Simulation summary

crystal, space group, case, method, remark, result
tetragonal Rh2MnZr, #123, "neutral Zr monovacancy (V(Zr)), 32-atom cell, from the pure elements", DFT-PBEsol, not the ground state, formation enthalpy 4.29 eV
tetragonal GaIn2AsSb2(100) surface, #119, 8.8 Å film, DFT-r2SCAN, -, VBM depth below vacuum 4.77 eV
rhombohedral ZrFe6Ge4, #166, -, PBEsol+DMFT, not the ground state, largest long-lived d-shell local moment in the paramagnetic state 1.607 Bohr magnetons; largest equal-time local magnetic moment of any d shell 2.241 Bohr magnetons; quasi-particle mass in units of the bare band mass 3.843
tetragonal TaCs2OCl5, #107, "neutral Cl monovacancy (V(Cl)) (site 2 of 2), 36-atom cell", DFT-r2SCAN, -, average outward displacement of the defect's nearest neighbors 0.012 angstrom; largest host-atom relaxation distance 1.357 angstrom
hexagonal Nb2YB6(10-10) surface, #191, 14.1 Å film, DFT-PBEsol, -, specific surface energy 3.93 J/m2
CuAu-ordered CuInS2, P-4m2, "Au substituting for In, 1 in 8", r2SCAN+D3(BJ)-ATM, doubtful: it includes the strain energy of another functional's geometry, ΔE_sub 2.38 eV
monoclinic Nb6C5, -, "substitutional Ta on the Nb site (Ta(Nb)) (site 1 of 2), 1 in 18", r2SCAN+SOC, -, N(E) within ~0.4 eV of E_F 0.336 states/eV per atom
Ca2YAu3, Cmmm, "(010) surface, 7.6 Å film", DFT (LDA), -, N(E) within ~0.2 eV of E_F 0.582 states/eV per atom
AuBiAs, P213, "neutral Au-on-Bi antisite, 24-atom cell, from the pure elements", r2SCAN+D3(BJ)-ATM, doubtful: it includes the strain energy of another functional's geometry, formation enthalpy 0.98 eV
rhombohedral In2Pd3S2, #166, "substitutional O on the S site (O(S)), 1 in 8", SevenNet-l3i5 (machine-learned potential), -, ΔE_sub -0.53 eV
Rh4As4TeSe3, R3, -, DFT-HSE06, -, G_VRH 94.34 GPa; Hill-averaged Young's modulus 232.8 GPa; energy relative to the composition-weighted average of RhAsTe and RhAsSe in their P213 forms 20.20 meV/atom; Poisson's ratio from the Hill-averaged bulk and shear moduli 0.234; polycrystalline P-wave velocity 5.723 km s⁻¹; v_t (polycrystal) 3.372 km s⁻¹
tetragonal V2ZrB2(100) surface, #139, 6.8 Å film, DFT-HSE06, -, workfunction 4.23 eV
orthorhombic AlAuCaSr(010) surface, #38, 8.7 Å film, MACE-MPA-0 (machine-learned potential), -, specific surface energy 0.54 J/m2
cubic Al4ScY, #216, "substitutional Mg on the Sc site (Mg(Sc)), 1 in 8", DFT-HSE06, -, N(E) within ~0.4 eV of E_F 0.431 states/eV per atom
Al5InAs6, P31m, -, TASK, -, conduction-band effective mass 0.38 m0
tetragonal Al5RuTi, #123, "neutral Ru on the Al site (Ru(Al)) (11-fold site), 28-atom cell", HISS, -, N(E) within ~0.4 eV of E_F 0.339 states/eV per atom
tetragonal chromous bromide (CrBr2), #136, "(001) facet, 3.7 Å film", vdW-DF-cx, -, electron affinity 5.05 eV
monoclinic Sb2TeSe4, #12, -, r2SCAN+D3(BJ), -, G_VRH 8.95 GPa; Hill-averaged Young's modulus 21.63 GPa; ω_max(Γ) of the simulation cell 239.5 cm^-1; Poisson's ratio from the Hill-averaged bulk and shear moduli 0.209
monoclinic Ga5InTe4S2, #8, -, PBEsol+D3, doubtful: it includes the strain energy of another functional's geometry, heat of formation -0.43 eV/atom
ZrMoN, P4/nmm, -, PET-OMAD-S (machine-learned potential), without LO-TO splitting, maximum zone-center phonon frequency (no LO-TO splitting) 555 cm^-1
rhombohedral Zn6Ti, #166, -, BEEF-vdW, -, N(E) within ~0.2 eV of E_F 0.480 states/eV per atom
cubic BiAuPdPt, #216, "neutral Bi monovacancy (V(Bi)), 32-atom cell", DFT-PBEsol, doubtful, N(E) within ~0.4 eV of E_F 0.482 states/eV per atom
orthorhombic Hf8TeSeS2, #44, -, DFT-PBEsol, -, N(E) within ~0.4 eV of E_F 0.443 states/eV per atom; energy relative to the composition-weighted average of Hf4SeS and Hf4TeS in their P-6m2 forms 13.16 meV/atom
orthorhombic PtIrCaSi2, #67, "substitutional Ag on the Ir site (Ag(Ir)), 1 in 6", MS1, -, N(E) within ~0.4 eV of E_F 0.353 states/eV per atom